DFT results

| crystal | space group | system | functional | remark | result | experiment |
|---|---|---|---|---|---|---|
| monoclinic PtTiSSe<sub>3</sub> | Pm, no. 6 | +0.75% biaxial strain parallel to (100) | rVV10 | - | mean density of states in a window of roughly ±0.2 eV centred on E<sub>F</sub> 0.120 states/eV per atom; energy difference ΔE with respect to the unstrained lattice 1.018 meV/atom; mean biaxial stress (tension positive) 0.970 GPa | - |
| tetragonal AgGaCl<sub>4</sub> (silver tetrachlorogallate) | I-4, no. 82 | - | BEEF-vdW | doubtful: it relaxed to a cell whose proportions differ from the given one's by over 8% | hole effective mass (harmonic mean over directions) 3.172 m_0 | - |
| WP2 | C2/m | - | DFT (LDA) | - | mean density of states in a window of roughly ±0.2 eV centred on E<sub>F</sub> 0.289 states/eV per atom | - |
| Ba2Hg | I4/mmm | - | HISS | - | minimum optical phonon frequency ω<sub>min</sub> at the Γ point (imaginary modes negative) 54.27 cm⁻¹ | - |
| MgNbPd6 | P4/mmm | - | DFT-PBEsol | - | C<sub>33</sub> 241.9 GPa; C<sub>44</sub> 108.1 GPa; isotropic Poisson ratio (VRH) 0.304; polycrystalline P-wave velocity 5.246 km s⁻¹; polycrystalline shear wave velocity 2.784 km s⁻¹; elastic Debye temperature θ<sub>D</sub> 376.2 K | - |
| SrPbF6 | P312 | on the lattice of SrSnF6 | DFT-r2SCAN | - | avg. NN distance r<sub>NN</sub> 2.108 Å; average distance from the Pb site to its 6 nearest neighbors 2.066 Å | - |
| rock-salt cadmium oxide | - | -2.4% strain along [001], no Poisson relaxation | DFT-HSE06 | - | calculated smallest valence-to-conduction band gap at the same k-point 2.410 eV; energy difference ΔE with respect to the unstrained lattice 5.412 meV/atom; σ (uniaxial, tension positive) -5.828 GPa | unstrained CdO (rocksalt, Fm-3m): smallest direct gap 2.3 eV (optical band gap) |
| trigonal AlHfSi | P3<sub>2</sub>12, no. 153 | - | DFT-PBEsol | - | minimum optical phonon frequency ω<sub>min</sub> at the Γ point (imaginary modes negative) 58.09 cm⁻¹ | - |
| orthorhombic GaCo<sub>2</sub>Y<sub>2</sub> | Immm, no. 71 | - | DFT-PBEsol | - | mean density of states in a window of roughly ±0.4 eV centred on E<sub>F</sub> 0.915 states/eV per atom | - |
| tetragonal MgRb<sub>2</sub>SiS<sub>4</sub> | I-42m, no. 121 | - | DFT-PBEsol | - | atomic volume 24.7 Å³ per atom | - |
| orthorhombic Al<sub>2</sub>In<sub>2</sub>NP<sub>3</sub> | Amm2, no. 38 | -3% biaxial strain parallel to (001) | MACE-MPA-0+D3(BJ) (machine-learned potential) | without LO-TO splitting | ω<sub>max</sub>(Γ) 595 cm⁻¹ | - |
| TiIrRhIn | I-4m2 | -0.5% biaxial strain in the (001) plane | DFT-PBEsol | - | atomic volume 15.3 Å³ per atom | - |